Calculated properties

Nb₇P₄ (C2/m, monoclinic); DFT (PBEsol); plasma frequency 2.6 eV; rms electron speed at EF 0.27 ×10⁶ m/s; ω_log 21 meV; λ-weighted rms phonon frequency √⟨ω²⟩ 25 meV; λ⟨(ħω)²⟩ 330 meV²; energy below which phonons contribute 50% of the EPC constant λ 20 meV
Pt₅AlP (P4/mmm, tetragonal); PBEsol+SOC; plasma frequency 2.8 eV; rms electron speed at EF 0.61 ×10⁶ m/s; total DOS at the Fermi level (both spins) 0.12 per eV per atom; electron-phonon interaction constant λel-ph 0.14; λtr 0.15; phonon energy at which the cumulative transport electron-phonon coupling reaches half its total 8.5 meV
Ca₂Ir₂Cu (Immm, orthorhombic); r2SCAN meta-GGA; plasma frequency 4.5 eV; rms electron speed at EF 0.68 ×10⁶ m/s; total DOS at the Fermi level (both spins) 0.34 per eV per atom; electron-phonon interaction constant λel-ph 0.26; λtr 0.21; phonon energy at which the cumulative transport electron-phonon coupling reaches half its total 12 meV
SrZr4Se8 (R-3m); r2SCAN meta-GGA; a-axis plasma energy 3.3 eV; plasma energy along the c axis 0.83 eV
Ta₃W (P4/mmm, tetragonal); PBEsol+SOC; plasma frequency 8.1 eV; rms electron speed at EF 0.63 ×10⁶ m/s; total DOS at the Fermi level (both spins) 1.07 per eV per atom; electron-phonon interaction constant λel-ph 0.64; λtr 0.61; phonon energy at which the cumulative transport electron-phonon coupling reaches half its total 15 meV
HfSn2 (P6222); r2SCAN meta-GGA; plasma frequency 4.7 eV; rms electron speed at EF 0.70 ×10⁶ m/s; total DOS at the Fermi level (both spins) 0.38 per eV per atom; electron-phonon interaction constant λel-ph 0.36; λtr 0.36; phonon energy at which the cumulative transport electron-phonon coupling reaches half its total 12 meV
Ta₂CrB₂ (P4/mbm, tetragonal); PBEsol+SOC; a-axis plasma energy 2.2 eV; plasma energy along the c axis 2.8 eV
Ta₂Te (P4/nmm, tetragonal); r2SCAN meta-GGA; plasma frequency 2.2 eV; rms electron speed at EF 0.21 ×10⁶ m/s; ω_log 11 meV; λ-weighted rms phonon frequency √⟨ω²⟩ 13 meV; λ⟨(ħω)²⟩ 210 meV²; energy below which phonons contribute 50% of the EPC constant λ 10 meV